Computed values

crystal, case, method, remark, result
bare (110) face of tungsten, "reaction [C4H11O3Si]* + Mo(CO)6 → [C4H11O3Si]Mo(CO)5* + CO at a full inhibitor layer of butyltrihydroxysilane (bound by Si(nBu)(OH)3 → SiC4H11O3* + ½ H2; 5.4 per nm²), less one molecule per cell,, 1.48 nm² surface unit cell, gas-phase pressure of 10 Pa", transition-state theory on rev-vdW-DF2//r²SCAN+rVV10, "not checked against measurements; from a constrained structure, not a true saddle; the reference layer relaxed to a lower form; the separated products may be too high; the top may be a constrained point on the way into the layer; with estimated vibrations", "log10 of the net rate per site in s⁻¹, ignoring competing reactions (150 °C) -31.9; log10 of the net rate per site in s⁻¹, ignoring competing reactions (250 °C) -26.3; log10 of the net rate per site in s⁻¹, ignoring competing reactions (350 °C) -22.5"
a-SiO₂ slab with 4.1 surface OH per nm², "reaction O-H* + SiH3(nBu) → O-SiH2(nBu)* + H2 (SiH3(nBu) = butylsilane), 1.45 nm² surface unit cell, gas-phase pressure of 10 Pa", transition-state theory on r²SCAN+rVV10, this method missed its lab check on sticking probabilities; one patch of a glass that a learned potential made; the slab has a lower form, "log10 of the net rate per site in s⁻¹, ignoring competing reactions (150 °C) -10.3; log10 of the net rate per site in s⁻¹, ignoring competing reactions (250 °C) -8.8; log10 of the net rate per site in s⁻¹, ignoring competing reactions (350 °C) -7.7; log10 of the net rate per site in s⁻¹, ignoring competing reactions (450 °C) -6.8"
bare (0001) face of ruthenium, "reaction HfCp2Cl2 → C10H9Cl2Hf* + H* (by C-H scission; HfCp2Cl2 = dichlorobis(cyclopentadienyl)hafnium) at a full inhibitor layer of acetylacetone (enol) (bound by Hacac → C5H7O2* + ½ H2; 2.5 per nm²), 1.57 nm² surface unit cell, gas-phase pressure of 10 Pa", transition-state theory on optB88-vdW//r²SCAN+rVV10, "not checked against measurements; an unconfirmed saddle; assumes that the H is carried off; the inhibitors move aside, over an unknown barrier; with estimated vibrations", "log10 of the net rate per site in s⁻¹, ignoring competing reactions (150 °C) -9.8; log10 of the net rate per site in s⁻¹, ignoring competing reactions (250 °C) -8.3; log10 of the net rate per site in s⁻¹, ignoring competing reactions (350 °C) -7.2"
bare TiN(100) slab, "reaction MoO2Cl2 → MoO2Cl* + Cl* at a full inhibitor layer of pivalic acid (bound by tBuCOOH → C5H9O2* + ½ H2; 3.9 per nm²), 1.78 nm² surface unit cell, gas-phase pressure of 10 Pa", transition-state theory on rev-vdW-DF2//r²SCAN+rVV10, "not checked against measurements; a product has no bond to the surface, and might desorb; its electronic state is in doubt; the adsorbed precursor is ionized, so this holds only at about one per cell; the product can fall back, so it assumes a further step that takes 1 s; the reference layer relaxed to a lower form; with estimated vibrations", "log10 of the net rate per site in s⁻¹, ignoring competing reactions (250 °C) -24.5; log10 of the net rate per site in s⁻¹, ignoring competing reactions (400 °C) -22.2; log10 of the net rate per site in s⁻¹, ignoring competing reactions (550 °C) -20.7"
a-HfO₂ slab with 6.7 surface OH per nm², "reaction [C6H5S]* + HfCl4 → Cl* + [C6H5S]HfCl3 at a full inhibitor layer of benzenethiol (bound by PhSH + OH* → C6H5S* + H2O; 4.2 per nm²), 1.19 nm² surface unit cell, gas-phase pressure of 10 Pa", transition-state theory on r²SCAN+rVV10, not checked against measurements; in the adsorbed product the ligand only bridges to the surface; one patch of a glass that a learned potential made; other bonds change too; with estimated vibrations, "log10 of the net rate per site in s⁻¹, ignoring competing reactions (150 °C) -3.8; log10 of the net rate per site in s⁻¹, ignoring competing reactions (250 °C) -3.3; log10 of the net rate per site in s⁻¹, ignoring competing reactions (350 °C) -3.0"
bare (111) face of copper, "reaction RuO4 → RuO3* + O* at a full inhibitor layer of 2,2,6,6-tetramethyl-3,5-heptanedione (enol) (bound by Hthd → C11H19O2* + ½ H2; 1.3 per nm²), 1.48 nm² surface unit cell, gas-phase pressure of 10 Pa", transition-state theory on optB88-vdW//r²SCAN+rVV10, "not checked against measurements; from a constrained structure, not a true saddle; the inhibitors move aside, over an unknown barrier; the product can fall back, so it assumes a further step that takes 1 s; with estimated vibrations", "log10 of the net rate per site in s⁻¹, ignoring competing reactions (150 °C) -7.0; log10 of the net rate per site in s⁻¹, ignoring competing reactions (250 °C) -5.5; log10 of the net rate per site in s⁻¹, ignoring competing reactions (350 °C) -4.5"
a-Al₂O₃ slab with 7.2 surface OH per nm², "reaction Mo(MeCp)(CO)2(NO) → Mo(MeCp)(CO)(NO)* + CO (Mo(MeCp)(CO)2(NO) = dicarbonyl(methylcyclopentadienyl)(nitrosyl)molybdenum) at a full inhibitor layer of (dimethylamino)trimethylsilane (bound by SiMe3(NMe2) + H* → SiC3H9* + C2H7N; 2.7 per nm²), less one molecule per cell,, 1.11 nm² surface unit cell, gas-phase pressure of 10 Pa", transition-state theory on HSE06-D3(BJ)//r²SCAN+rVV10, "not checked against measurements; from a constrained structure, not a true saddle; one patch of a glass that a learned potential made; the slab has a lower form; the true top may be higher; with estimated vibrations", "log10 of the net rate per site in s⁻¹, ignoring competing reactions (150 °C) -2.6; log10 of the net rate per site in s⁻¹, ignoring competing reactions (250 °C) -2.7; log10 of the net rate per site in s⁻¹, ignoring competing reactions (350 °C) -2.6"
a-Ta₂O₅ slab with 4.7 surface OH per nm², "reaction [C6H6N]* + MoCl5 → Cl* + [C6H6N]MoCl4 at a full inhibitor layer of aniline (bound by aniline + OH* → C6H6N* + H2O; 3.9 per nm²), less one molecule per cell,, 1.27 nm² surface unit cell, gas-phase pressure of 10 Pa", transition-state theory on r²SCAN+rVV10, "not checked against measurements; an unconfirmed saddle; in the adsorbed product the ligand only bridges to the surface; one patch of a glass that a learned potential made; the adsorbed precursor is ionized, so this holds only at about one per cell; the separated products may be too high; the slab has a lower form; with estimated vibrations", "log10 of the net rate per site in s⁻¹, ignoring competing reactions (250 °C) 3.9; log10 of the net rate per site in s⁻¹, ignoring competing reactions (400 °C) 3.2; log10 of the net rate per site in s⁻¹, ignoring competing reactions (550 °C) 2.5"